Formula & Case & Functional & Remark & Arrhenius activation energy of molecular desorption at 250 °C [eV] & log10 of the prefactor of molecular desorption in s⁻¹ at 250 °C & lg(k_des/s⁻¹), molecular desorption, T = 150 °C & lg(k_des/s⁻¹), molecular desorption, T = 250 °C & lg(k_des/s⁻¹), molecular desorption, T = 350 °C & lg(k_des/s⁻¹), molecular desorption, T = 450 °C \\
\hline
non-crystalline SiO2 with 4.1 surface OH groups per square nanometer & pinacolborane adsorbed, supercell area of 1.45 nm² & transition-state theory on r2SCAN+rVV10 & not checked against measurements; one patch of a glass that a learned potential made; the slab has a lower form & 0.90 & 17.3 & 6.5 & 8.6 & 10.0 & 11.0 \\
Ru (0001), bare & pentakis(dimethylamido)tantalum adsorbed, supercell area of 1.01 nm² & transition-state theory on r2SCAN+rVV10 & - & 2.43 & 23.2 & -5.7 & -0.2 & 3.5 & 6.2 \\